First-principles data

Task: estimate the r2SCAN+rVV10 result for CdN<sub>4</sub>H<sub>10</sub>S<sub>2</sub>O<sub>8</sub> (space group P-1).
Answer: bulk over shear modulus 2.42, longitudinal sound speed 4.85 km/s, transverse sound speed 2.50 km/s, mean sound speed 2.80 km/s, Debye temperature 402 K and minimum lattice thermal conductivity 1.3 W/(m K)